formula	system	functional	remark	result
amorphous In-Ga oxide (In:Ga = 1:5)	Ga atom (bonded to 4 O; 2.84 Å from the defect) at an O vacancy (charge +2; the missing O was bonded to 3 Ga; nearest metals Ga at 2.1 Å, Ga at 2.5 Å, Ga at 2.8 Å, Ga at 3.1 Å and Ga at 3.2 Å)	r²SCAN	not checked against measurements; a learned potential made the glass; without the cell's charged background, about 0.2 eV higher per unit of positive charge; with the core hole its sign may differ	initial-state Ga 1s core-level shift (CLS) from the mean Ga binding energy in the defect-free film -0.05 eV; Ga 1s binding energy shift without final-state effects, relative to the same atom in the absence of the defect -0.10 eV
amorphous In-Ga-O with In:Ga = 1:2	Ga atom (bonded to 4 O; 3.75 Å from the defect) at interstitial H (charge +1; as a hydroxyl; nearest metals Ga at 2.5 Å, In at 2.6 Å, Ga at 2.7 Å, Ga at 2.8 Å and In at 3.2 Å)	r²SCAN	not checked against measurements; a learned potential made the glass; without the cell's charged background, about 0.2 eV higher per unit of positive charge; with the core hole its sign may differ	initial-state Ga 1s core-level shift (CLS) from the mean Ga binding energy in the defect-free film -0.14 eV; Ga 1s binding energy shift without final-state effects, relative to the same atom in the absence of the defect 0.06 eV
amorphous Ga-Zn oxide (Ga:Zn = 1:1)	Ga atom (bonded to 4 O; 3.59 Å from the defect) at interstitial H (charge -1; as a hydroxyl; nearest metals Ga at 2.5 Å, Zn at 2.6 Å, Zn at 2.7 Å, Ga at 2.7 Å and Ga at 3.6 Å)	r²SCAN	not checked against measurements; a learned potential made the glass; metals trap two of the electrons; includes a lasting rearrangement of the glass; without the cell's charged background, about 0.2 eV higher per unit of positive charge; with the core hole its sign may differ	initial-state Ga 1s core-level shift (CLS) from the mean Ga binding energy in the defect-free film 0.02 eV; Ga 1s binding energy shift without final-state effects, relative to the same atom in the absence of the defect 0.13 eV
amorphous form of Ga2O3	Ga atom (bonded to 5 O; 3.57 Å from the defect) at interstitial H (charge +1; as a hydroxyl; nearest metals Ga at 2.4 Å, Ga at 2.4 Å, Ga at 2.6 Å, Ga at 2.7 Å and Ga at 3.4 Å)	r²SCAN	not checked against measurements; a learned potential made the glass; without the cell's charged background, about 0.2 eV higher per unit of positive charge; with the core hole its sign may differ	initial-state Ga 1s core-level shift (CLS) from the mean Ga binding energy in the defect-free film -0.08 eV; Ga 1s binding energy shift without final-state effects, relative to the same atom in the absence of the defect 0.17 eV
amorphous Ga-Zn oxide (Ga:Zn = 5:1)	Ga atom (bonded to 4 O; 2.15 Å from the defect) at an O vacancy (charge 0; the missing O was bonded to 3 Ga; nearest metals Ga at 1.5 Å, Ga at 1.6 Å, Ga at 2.1 Å, Ga at 3.6 Å and Ga at 3.7 Å)	r²SCAN	not checked against measurements; a learned potential made the glass; with the core hole its sign may differ	initial-state Ga 1s core-level shift (CLS) from the mean Ga binding energy in the defect-free film 0.25 eV; Ga 1s binding energy shift without final-state effects, relative to the same atom in the absence of the defect 0.37 eV
amorphous form of InGaZnO4	Ga atom (with a share of the trapped electrons; neighbours O at 1.84, 1.91 and 1.91 Å; nearest metal In at 2.64 Å; 1.71 Å from the defect) at an O vacancy with one H 2.2 Å away (charge -1; as H on metal; the missing O was bonded to 1 In, 1 Ga and 1 Zn; the metals nearest to the vacant site are In at 1.6 Å, Ga at 1.7 Å, Zn at 2.5 Å, Zn at 2.7 Å and Ga at 3.7 Å)	r²SCAN	not checked against measurements; a learned potential made the glass; metals trap two of the electrons, and in HSE06 such forms are almost never as stable as charge +1; without the cell's charged background, about 0.2 eV higher per unit of positive charge; with the core hole its sign may differ	initial-state Ga 1s core-level shift (CLS) from the mean Ga binding energy in the defect-free film 0.35 eV; Ga 1s binding energy shift without final-state effects, relative to the same atom in the absence of the defect 0.27 eV
amorphous In-Ga-Zn oxide (In:Ga:Zn = 1:2:1)	Ga atom (neighbours O at 1.85, 1.87, 1.88, 2.08 and 2.14 Å; nearest metal In at 2.99 Å), defect-free, quenched sample 7	r²SCAN	not checked against measurements; a learned potential made the glass	initial-state Ga 1s core-level shift (CLS) from the mean Ga binding energy in the defect-free film 0.10 eV
amorphous phase of In-Ga-Zn-O with 3:2:1 cation stoichiometry	Ga atom (bonded to 4 O; 3.89 Å from the defect) at interstitial H (charge +1; as a hydroxyl; nearest metals Ga at 2.5 Å, In at 2.7 Å, Zn at 2.8 Å, Ga at 3.1 Å and In at 3.1 Å)	r²SCAN	not checked against measurements; a learned potential made the glass; includes a lasting rearrangement of the glass; without the cell's charged background, about 0.2 eV higher per unit of positive charge; with the core hole its sign may differ	initial-state Ga 1s core-level shift (CLS) from the mean Ga binding energy in the defect-free film 0.24 eV; Ga 1s binding energy shift without final-state effects, relative to the same atom in the absence of the defect 0.02 eV
amorphous Ga-Zn-O with Ga:Zn = 2:1	Ga atom (bonded to 4 O; 3.17 Å from the defect) at interstitial H (charge -1; as H on metal; nearest metals Ga at 1.6 Å, Ga at 2.5 Å, Ga at 2.9 Å, Ga at 3.0 Å and Ga at 3.2 Å)	r²SCAN	not checked against measurements; a learned potential made the glass; usually not the lowest form at this charge; without the cell's charged background, about 0.2 eV higher per unit of positive charge; with the core hole its sign may differ	initial-state Ga 1s core-level shift (CLS) from the mean Ga binding energy in the defect-free film 0.16 eV; Ga 1s binding energy shift without final-state effects, relative to the same atom in the absence of the defect -0.16 eV